LAK ΔSCF on r2SCAN geometries predicts that an O atom (neighbours Ga at 1.81 Å (which has 4 O), Zn at 1.99 Å (4 O), In at 2.17 Å (5 O); 2.47 Å from the defect) at an O vacancy (charge +2; the missing O was bonded to 2 In, 1 Ga and 1 Zn; nearest metals Zn at 2.3 Å, In at 2.5 Å, In at 2.7 Å, Ga at 2.9 Å and In at 3.1 Å) in amorphous In-Ga-Zn-O (In:Ga:Zn = 3:1:1) (remark: not checked against measurements; a learned potential made the glass; without the cell's charged background, about 0.2 eV higher per unit of positive charge) has an O 1s XPS binding energy shift vs. the mean over O atoms in the defect-free film of 0.33 eV. HSE06 ΔSCF on r2SCAN+rVV10 geometries gives an O atom (in C2CoNO3; bonded to C; one of 2 alike) of the adsorbed product of the step Co(CO)3(NO) → Co(CO)2(NO)* + CO on (101)-oriented α-cristobalite SiO₂ with a single-silanol surface concentration of 4.9 × 10¹⁴ cm⁻² (adsorbate coverage of 0.61 per nm²) (remark: not checked against measurements; the product may have lower forms) an O 1s binding energy minus that of O bonded to C in gaseous Co(CO)₃(NO) of -0.89 eV. PBEsol ΔSCF on r2SCAN+rVV10 geometries gives an O atom (in C9H21O3Ti; bonded to C and Ti, and to Ti of the surface; one of 2 alike) of the adsorbed product of the step Ti(OiPr)4 → Ti(OiPr)3* + OiPr* on bare (101) surface of anatase TiO₂ (adsorbate coverage of 0.86 per nm²) (remark: not checked against measurements; the product may have lower forms) an O 1s binding energy shift referenced to the O bonded to C and Ti in gas-phase TTIP of 0.63 eV. HSE06 ΔSCF gives an O atom (bonded to 1 C at 1.41 Å and 1 Si at 1.64 Å with an angle of 133°; bonded to the added C; 0.3 Å into the amorphous SiO2 from the interface) at C on Si's site (charge 0; 0.9 Å into the 4H-SiC from the interface) in a stack of nitrided 4H-SiC(112̄0)/SiO₂ stack (remark: atoms' shifts narrowly missed their lab check; one small model of the interface) an O 1s binding energy shift relative to the average inside the defect-free amorphous SiO₂ of -0.36 eV. HSE06 ΔSCF gives an O atom (bonded to 2 Si at 1.60 to 1.61 Å with an angle of 142°; 3.5 Å from the defect's centre; 4.2 Å into the amorphous Si4O5N2 from the other interface) at an N dangling bond (backed by two Si) with O in place of the N (charge 0; 3.6 Å into the amorphous Si4O5N2 from the interface) in a stack of Si₄O₅N₂/Si(001) interface (remark: atoms' shifts narrowly missed their lab check; one small model of the interface) an O 1s binding energy shift relative to the average inside the defect-free amorphous Si₄O₅N₂ of -0.20 eV. HSE06 ΔSCF gives an O atom (bonded to 1 Al at 1.75 Å and 2 Hf at 2.10 to 2.13 Å; at the interface) in a stack of layer of (100)-oriented o-HfO₂ with an amorphous Al₂O₃ underlayer (remark: atoms' shifts narrowly missed their lab check; one small model of the interface) a core-level O 1s binding-energy shift (relative to the mean line inside the atom's own layer) of -0.83 eV. HSE06 ΔSCF predicts that an O atom (bonded to 1 H at 0.98 Å, 2 Al at 1.97 to 2.08 Å and 1 Ga at 1.98 Å; bonded to the added H; 0.8 Å into the amorphous Al2O3 from the interface at the Ga face (0001) of GaN) at an O vacancy with added 2 H (charge +2; 0.9 Å into the amorphous Al2O3 from the interface at the Ga face (0001) of GaN) in a stack of Al₂O₃/GaN(0001) stack (remark: atoms' shifts narrowly missed their lab check; one small model of the interface; the glass has partly ordered) has a defect-induced shift in the O 1s binding energy of the same atom of 3.43 eV. PBEsol ΔSCF on HSE06 geometries predicts that an O atom (bonded to 3 Al at 1.78 to 2.06 Å; 2.2 Å from the defect's centre; 5.4 Å into the amorphous Al2O3 from the other interface) at interstitial H (charge +1; 4.2 Å into the amorphous Al2O3 from the interface) in a stack of amorphous Al₂O₃ film on bixbyite-phase In₂O₃(001) (remark: atoms' shifts narrowly missed their lab check; one small model of the interface; includes a wider rearrangement of the stack) has a defect-induced shift in the O 1s binding energy of the same atom of 0.73 eV, a ΔE_B^initial(O 1s) vs. the same atom without the defect of 0.85 eV and a screening part of the defect-induced O 1s core-level shift (same atom, with vs. without the defect) of -0.12 eV. HSE06 ΔSCF on r2SCAN geometries predicts that a hydroxyl's O at an O vacancy holding two H (charge +2) in amorphous indium gallium oxide with an atomic In:Ga ratio of 1:5 (remark: a learned potential made the glass; without the cell's charged background, about 0.2 eV higher per unit of positive charge; some sites include a lasting rearrangement of the glass) has an O 1s BE shift vs. the defect-free film's O mean (average of 9 sites) of 1.49 eV, a ΔBE(O 1s) relative to the O mean in the defect-free film (min of 9 sites) of 0.77 eV and an O 1s BE shift vs. the defect-free film's O mean (highest of 9 sites) of 2.07 eV. PBEsol ΔSCF on HSE06 geometries predicts that an O atom (bonded to 3 Zn at 1.90 to 2.04 Å and 1 Sn at 2.09 Å; bonded to the added Sn; 6.2 Å into the amorphous InGaZn4O7 from the other interface) at Sn on Zn's site with added H (charge +3; 6.2 Å into the amorphous InGaZn4O7 from the interface) in a stack of amorphous Al₂O₃ film on amorphous InGaZn₄O₇ (remark: atoms' shifts narrowly missed their lab check; one small model of the interface; includes a wider rearrangement of the stack) has a defect-induced shift in the O 1s binding energy of the same atom of 0.84 eV, a ΔE_B^initial(O 1s) vs. the same atom without the defect of 0.87 eV and a screening part of the defect-induced O 1s core-level shift (same atom, with vs. without the defect) of -0.03 eV. LAK ΔSCF on r2SCAN geometries gives an O atom (neighbours In at 2.07 Å (which has 7 O), In at 2.11 Å (5 O), In at 2.11 Å (5 O); 2.39 Å from the defect) at an O vacancy holding one H (charge -1; as H on metal; the missing O was bonded to 1 In, 2 Ga and 1 Zn; nearest metals Ga at 1.6 Å, Ga at 1.6 Å, Zn at 2.1 Å, In at 2.1 Å and In at 3.7 Å) in amorphous In-Ga-Zn-O (In:Ga:Zn = 2:1:1) (remark: not checked against measurements; a learned potential made the glass; it may ionize in a larger cell; metals trap two of the electrons, and in HSE06 such forms are almost never as stable as charge +1; without the cell's charged background, about 0.2 eV higher per unit of positive charge) an O 1s XPS binding energy shift vs. the mean over O atoms in the defect-free film of -0.37 eV. RPBE ΔSCF on r2SCAN+rVV10 geometries gives an O atom (bonded to C and Ti, and to Si of the surface; one of 3 alike) of intact adsorbed Ti(OMe)4 on bare (010) surface of NiSi (space group Pnma, b < a and b < c) (adsorbate coverage of 0.89 per nm²) (remark: not checked against measurements; the thin slab distorts; the surface is metastable, as it has a lower form; partly dissociated, with a bond stretched by over 18%) a core-level O 1s binding-energy shift (relative to O bonded to C and Ti in gaseous Ti(OMe)4, after adding the adsorbate-free surface's work function) of 0.47 eV. PBEsol ΔSCF on HSE06 geometries predicts that an O atom (bonded to 1 H at 0.98 Å, 1 Ga at 1.99 Å and 1 In at 2.20 Å; bonded to the added H; 5.3 Å into the amorphous InGaZn4O7 from the interface) at Al on Zn's site with added H (charge +2; 3.6 Å into the amorphous InGaZn4O7 from the interface) in a stack of amorphous HfO₂ film on amorphous InGaZn₄O₇ (remark: atoms' shifts narrowly missed their lab check; one small model of the interface) has a defect-induced shift in the O 1s binding energy of the same atom of 2.12 eV, a ΔE_B^initial(O 1s) vs. the same atom without the defect of 1.53 eV and a screening part of the defect-induced O 1s core-level shift (same atom, with vs. without the defect) of 0.59 eV. HSE06 ΔSCF predicts that an O atom (bonded to 4 In at 2.09 to 2.30 Å; 3.8 Å from the defect's centre; 4.8 Å into the amorphous In2O3 from the interface) at an O vacancy (charge +2; 2.6 Å into the amorphous In2O3 from the interface) in a stack of amorphous HfO₂ film on amorphous In₂O₃ (remark: atoms' shifts narrowly missed their lab check; one small model of the interface; includes a wider rearrangement of the stack) has a defect-induced shift in the O 1s binding energy of the same atom of 1.00 eV. LAK ΔSCF on r2SCAN geometries predicts that an O atom (neighbours Ga at 1.82 Å (which has 4 O), Ga at 1.86 Å (4 O), Zn at 1.96 Å (4 O); 3.9 Å from the defect) at an O vacancy with one H 2.3 Å away (charge -1; as H on metal; the missing O was bonded to 2 Ga and 1 Zn; the metals nearest to the vacant site are Zn at 1.2 Å, Ga at 1.7 Å, Ga at 2.5 Å, Ga at 3.0 Å and Ga at 3.1 Å) in amorphous Ga-Zn oxide (Ga:Zn = 2:1) (remark: not checked against measurements; a learned potential made the glass; metals trap two of the electrons; without the cell's charged background, about 0.2 eV higher per unit of positive charge) has an O 1s XPS binding energy shift vs. the mean over O atoms in the defect-free film of -0.41 eV. PBEsol ΔSCF on r2SCAN geometries gives a pair made of Y on the La site and Al on the La site (Y_La–Al_La) in A-type La₂O₃ (charge 0, atom: O with 1 Al at 1.79 Å, 2 La at 2.49 to 2.51 Å and 1 Y at 2.60 Å, 1.8 Å from the defect) (remark: such values missed their lab check) a ΔE_B(O 1s) relative to the same site in the perfect lattice of 0.36 eV and an O 1s XPS chemical shift vs. the mean of all oxygen sites in the defect-free crystal of 0.49 eV.